Computed values

Compound, Case, Method, Remark, Initial-state O 1s binding-energy shift (relative to its element's mean in the defect-free film) [eV], Initial-state O 1s binding-energy shift (relative to the same atom without the defect) [eV]
InGaZnO4 quenched into the amorphous state at 3 K ps⁻¹, "O atom (bonded to 3 In and 1 Zn; 3.39 Å from the defect) at an O vacancy holding two H (charge 0; as two H on metals; the missing O was bonded to 1 In, 1 Ga and 2 Zn; nearest metals Ga at 1.9 Å, Zn at 2.2 Å, In at 2.4 Å, Zn at 2.5 Å and Ga at 3.5 Å)", DFT (r2SCAN), not checked against measurements; a learned potential made the glass; with the core hole its sign may differ, -0.10, 0.08